MgN$_{2}$Zr (I4$_{1}$/amd) by DFT-r2SCAN => frequency of the most intense Raman mode above 50 cm⁻¹ 534 cm-1, Raman scattering efficiency of the strongest peak above 50 cm⁻¹ 2663.5 10⁻⁹ per cm and steradian, total Raman dS/dΩ (non-LO modes with ω > 50 cm⁻¹) 4200.2 10⁻⁹ per cm and steradian, fraction of the total integrated Raman intensity in the strongest peak 63 %, ω$_{max}$(Γ) without LO-TO splitting 557 cm-1